tetragonal PbGeO4 (space group I4_1/a)
functional: DFT-r2SCAN
volume: 11.3 Å³/atom

GeSiB39As39 (space group Pmm2), (010) surface
functional: DFT-r2SCAN
γ_surf: 1.50 J/m^2

hexagonal TmCrS3 (space group P6_322)
functional: DFT-r2SCAN
remark: 4f moments left out
largest atomic magnetic moment: 2.64 μ_B
net magnetization: 0.00 T
energy by which FM order is favored over the best competing order: -84 meV per magnetic atom

tetragonal Hf2Al5Si (space group P-4m2)
functional: DFT-r2SCAN
ΔHf: -0.43 eV/atom

monoclinic Cd2Te3O8 (space group C2)
functional: perturbation theory (r2SCAN)
ε_inf specified in the AMSET settings: 3.5

orthorhombic PdPt2P6 (space group Pbca)
functional: HSE06, with r2SCAN's spin-orbit correction
calculated energy gap of the photodiode's absorbing layer: 1.13 eV

CsK2P (space group P63mc)
functional: HSE06 with spin-orbit coupling where it matters, averaged at 300 K
avg. mh* at the HSE06 level: 2.19 m_e

YCo4Sn3Sb9 (space group R3)
functional: DFT-HSE06
calculated direct gap Eg^dir: 0.64 eV

orthorhombic LaCuO3 (space group Pnma)
functional: r2SCAN+U
mass density: 6.50 g/cm³

rhombohedral Na2InRhS4 (space group R-3m)
functional: r2SCANh
calculated direct gap Eg^dir: 2.37 eV
mass density: 4.27 g/cm³
formation energy with respect to competing phases: 22 meV atom⁻¹

hexagonal ScZrTc4 (space group P6_3mc)
functional: linear response in PBEsol
EPC constant λ: 1.04

monoclinic Cs3BaZrSbTe3 (space group P2_1/c)
functional: DFT-r2SCAN
calculated E_gap: 1.65 eV